Calculated properties

Formula	System	Theory	Remark	Result
bare (0001) face of ruthenium	reaction C6H13S* + H2 → HexSH + H* at a full inhibitor layer of hexanethiol (bound by HexSH → C6H13S* + ½ H2; 5.7 per nm²), simulation cell cross-section 1.57 nm²	optB88-vdW//r2SCAN+rVV10	r2SCAN+rVV10 missed its lab check on layers' densities and losses	reaction energy (from the separated reactants to the adsorbed products) 0.88 eV; reaction energy (from the separated reactants to the separated products) 2.35 eV; reaction energy (from the separated reactants to the separated products, with the surface annealed) 2.22 eV; desorption energy of the gaseous product 1.47 eV
SiH(a) → H(a) + Si(a) on the Mo(110) surface predosed with bromine to a coverage of 6.2 atoms/nm²	cell cross-section 1.12 nm^2	optB88-vdW//rev-vdW-DF2	not checked against measurements	reaction energy (each species adsorbed separately) -0.07 eV